DFT results

We ran SCAN+rVV10 on fluorine incorporated on the oxygen sublattice (next to 1 Cr) in CrIn2TeO8 (space group Cmmm) (on 1 of 16 sublattice sites) and found that its total spin moment ms of the cell is 5 Bohr magnetons and its maximum spin magnetic moment on a single atom is 2.810 Bohr magnetons.
We ran DFT-PBEsol on a neutral oxygen interstitial in MoW4O12 (space group I4/mmm) (34-atom simulation cell) (remark: doubtful) and found that its total spin moment ms of the cell is 2.926 Bohr magnetons.
When hydrogen incorporated on the oxygen sublattice (1-fold site) in tetragonal perovskite TiPbO3 (on 1 of 18 sublattice sites) is calculated with r²SCAN+rVV10 (remark: doubtful), the total spin moment ms of the cell is 0.333 Bohr magnetons and the maximum spin magnetic moment on a single atom is 0.151 Bohr magnetons.
We ran DFT-PBEsol on fluorine incorporated on the oxygen sublattice (site 2 of 4) in VZrO4 (space group C2/m) (with 6.25% fluorine) and found that its total spin moment ms of the cell is 5 Bohr magnetons and its maximum spin magnetic moment on a single atom is 1.382 Bohr magnetons.